Computed values

Calculations on monoclinic AuF6Y [C2/m] with r²SCAN+rVV10 yield a net magnetization of 0.00 μ_B/atom.
Calculations on Mg$_3$Rb$_2$GeP$_4$ [C222] with r²SCAN+rVV10 yield a net magnetization of 0.00 μ_B/atom.
With r²SCAN+rVV10, we obtain for Sn$_2$ZnSb$_2$ [F222] a net magnetization of 0.00 μ_B/atom.
With r²SCAN+rVV10, we obtain for RuCu$_2$Te$_3$ [Pm] a net magnetization of 0.00 μ_B/atom.
Calculations on Fe$_2$CuTlSe$_2$S$_2$ [Ccc2] with r2SCAN yield a net magnetization of 0.00 μ_B/atom.
Calculations on Ga$_2$InAuO$_6$ [P-1] with r2SCAN yield a net magnetization of 0.00 μ_B/atom.
With r²SCAN+rVV10, we obtain for trigonal SbSiTe4 [P-3] (remark: the magnetic order is undecided) a net magnetization of 0.05 μ_B/atom.
Calculations on Nb$_2$Zn$_2$Te$_5$ [Cm] with r²SCAN+rVV10 yield a net magnetization of 0.11 μ_B/atom.
Calculations on Ru$_2$FeCuO$_6$ [C2/m] with r²SCAN+U (remark: the magnetic order is undecided) yield a net magnetization of 0.16 μ_B/atom.
Calculations on NiW$_3$ [P4/mmm] with r2SCAN (remark: the magnetic order is undecided) yield a net magnetization of 0.00 μ_B/atom.
Calculations on Ga$_2$Mn$_9$Ti$_6$Si [R-3m] with r2SCAN (remark: the magnetic order is undecided) yield a net magnetization of 0.20 μ_B/atom.
With r2SCAN, we obtain for TiU$_2$C$_2$ [C2/m] (remark: the magnetic order is undecided) a net magnetization of 0.00 μ_B/atom.
With r²SCAN0, we obtain for rock-salt NaF [Fm-3m] a net magnetization of 0.00 μ_B/atom.
Calculations on Fe$_3$Si$_5$ [I4/mcm] with r2SCAN yield a net magnetization of 0.00 μ_B/atom.
Calculations on Ga$_2$Te [I4$_1$/amd] with r²SCAN+rVV10 yield a net magnetization of 0.00 μ_B/atom.
With r2SCAN, we obtain for Y$_2$Ba$_2$S$_5$ [Pbam] a net magnetization of 0.00 μ_B/atom.